PBEsol at r²SCAN's lattice run on low quartz (SiO2), Mg-N pair (Mg_Si–N_O), charge +1, C1 symmetry, local vibrational mode: the only one, mainly a stretch of O-N (remark: its lab check passed, but had no case like this) finished: vibrational frequency in the harmonic approximation = 1374 cm^-1
r²SCAN+rVV10 run on clean Si(001)-2×1, band of the Sn-H stretch of SnH3 bonded to Si (the lower in wavenumber of 2 such; one mode per cell) at the reacting site after the step SnH4(g) → SnH3* + H* (at the two atoms of one dimer (bare Si and bare Si)), 2.4 nm² cell (remark: the product may have lower forms) finished: vibrational frequency in the harmonic approximation = 1858 cm^-1, Morse-estimated fundamental ν01 = 1789 cm^-1, harmonic wavenumber with deuterium substituted for hydrogen = 1319 cm^-1